crystal  space group  case  functional  remark  result
Si2H6 adsorbed on bare α-Al2O3(0001)  -  coverage 0.73 per nm², reacted: split into Si2H5 (on O) and H (on Al), 1 Si-H bond opened  HSE06-D3//r2SCAN+rVV10  not checked against measurements; other products may be lower  reactive adsorption energy from the gas (negative if exothermic) -1.59 eV
amorphous SiO2 with 4.1 OH per 100 Å² of surface  -  reaction [C5H13O2Si]* + Ru(tmm)(CO)3 → [C5H13O2Si]Ru(tmm)(CO)2* + CO (Ru(tmm)(CO)3 = tricarbonyl(trimethylenemethane)ruthenium) at a full inhibitor layer of trimethoxy(propyl)silane (bound by Si(nPr)(OMe)3 + H* → SiC5H13O2* + CH4O; 2.8 per nm²), 1.45 nm² cell  r2SCAN+rVV10  an unconfirmed saddle; one patch of a glass that a learned potential made; the slab has a lower form  Bader charge on the reacting O atom in the transition state -1.40 e; Bader charge on the reacting Ru atom in the transition state 0.87 e; Bader charge on the reacting C atom in the transition state 1.15 e
clean (-111) face of ZrO2 in the monoclinic phase  -  surface Zr atom (bonded to 6 O, and to I of the adsorbate; 1.3 Å below the adsorbate-free surface's top heavy atom; one of 3 alike) beside reacted SiH2I2 (split into H2ISi (on O and Zr) and I (on Zr)), coverage 0.75 per nm²  HSE06 ΔSCF on r2SCAN+rVV10 geometries  its lab check passed, but had no case like this; its calibration, in a metal, may not carry over; other products may be lower; less sure for a transition metal in a compound  Zr 3d5/2 XPS peak position on a binding-energy scale zeroed at the adsorbate-free surface's vacuum level and calibrated with one measured line 186.72 eV
hafnium oxide  P21/c  baddeleyite structure, axes a < b < c, β = 100°, in compression along [010], other stresses relaxed  r²SCAN  -  Hf-O bond length (most elongated or least shortened bond) under a compressive strain of 9% 2.323 Å